{"compound": "Ba2CaCl6", "space_group": "P-62m", "method": "DD-r2SCANH with spin-orbit coupling", "calculated energy band gap [eV]": 6.79}